Simulation summary

A neutral silicon-site vacancy (VSi) (site 1 of 2) in GeSi2N4 (space group P2_1/m) (calculated in a cell of 28 atoms) was studied in AM05 (remark: doubtful), where its net spin moment of the cell equals 4 μB.
Within LDA, the (11-20) surface of PdCoOSe (space group R3m) (7.9 Å film) is found to have a density of states within about 0.2 eV of the Fermi level of 0.836 states/eV per atom.
Within LDA, the (11-20) face of Al2NP (space group R-3m) (slab thickness = 9.4 Å) is found to have a density of states within about 0.2 eV of the Fermi level of 0.141 states/eV per atom.
A neutral In vacancy (site 1 of 3) in In3GaTe2Se2 (space group P3m1) (32-atom cell, from the pure elements) was studied in PBE+D3(BJ), where its defect formation energy equals 2.3 eV.